- RuCl2(CO)3* dissociation into RuCl2(CO)2* and CO* on the Al/Ru-terminated RuAl(110) surface: rev-vdW-DF2 (remark: this method missed its lab check; the barrier may be too low, as DFT didn't follow the whole path; it probably has a faster way to split) reaction barrier measured from the adsorbed reactant 0.30 eV, energy of the activated complex relative to the reactant in the gas phase -4.60 eV
- F transfer from adsorbed CH3F to the Ni/Si-terminated NiSi(010) surface (unit cell with b < a < c) to give CH3* and F*: RPBE//rev-vdW-DF2 (remark: a structure isn't fully relaxed; the reactant is unbound in this method, so this means little) reaction barrier measured from the adsorbed reactant 0.69 eV
- the reaction CHNH* → HCN* + H* on Al-terminated Ni2Al3(10-11): rev-vdW-DF2 (remark: this method missed its lab check) reaction barrier measured from the adsorbed reactant 1.84 eV
- WO2Cl2* dissociation into WOCl2* and O* on the Si-terminated (112) surface of tetragonal WSi2 with 8.0 preadsorbed Cl atoms per nm², 1.24 nm² cell: r2SCAN+rVV10//rev-vdW-DF2 (remark: the same calculation in rev-vdW-DF2 missed its lab check on clean surfaces' barriers; the surface itself rearranges; the layer rearranges into a higher form than its reference, and a lower one may exist; an adsorbed state may be short-lived; the layer has a lower arrangement that the search missed; may include a further rebuilding of the surface) reaction barrier measured from the adsorbed reactant 0.84 eV
- surface dissociation step NHNH(ad) → 2 NH(ad) on iridium(100): optB88-vdW//rev-vdW-DF2 (remark: the same calculation in rev-vdW-DF2 missed its lab check) reaction barrier measured from the adsorbed reactant 0.51 eV, energy of the activated complex relative to the reactant in the gas phase -2.65 eV
- H abstraction from adsorbed BH2OC(CH3)(CHC(CH3)(O)), giving BHOC(CH3)(CHC(CH3)(O))* + H*, on Ru(0001): RPBE//rev-vdW-DF2 (remark: a lower, chelated state may have been missed; the top lies below the separated reactants or products) reaction barrier measured from the adsorbed reactant -0.01 eV
- Al(CH3)2Cl* → Al(CH3)2* + Cl* reaction on dmap-precovered (2.4 dmap/nm²) NiAl(110) with Al/Ni termination, 1.64 nm² cell, dmap: 1-dimethylamino-2-propoxide: rev-vdW-DF2 (remark: this method missed its lab check on clean surfaces' barriers; the layer has a lower arrangement that the search missed) reaction barrier measured from the adsorbed reactant 0.26 eV
- decomposition of Nb(CH3)3Cl2* to Nb(CH3)2Cl2* + CH3* on Si-terminated NbSi2(10-12) with an overlayer of 13.7 Si atoms nm⁻², 1.53 nm² cell: r2SCAN+rVV10//rev-vdW-DF2 (remark: the same calculation in rev-vdW-DF2 missed its lab check on clean surfaces' barriers; an adsorbed state may be short-lived; a ligand has nearly left the adsorbed molecule; the layer has a lower arrangement that the search missed; the barrier may be too high, as the path starts above the reactants' lowest state) reaction barrier measured from the adsorbed reactant 0.88 eV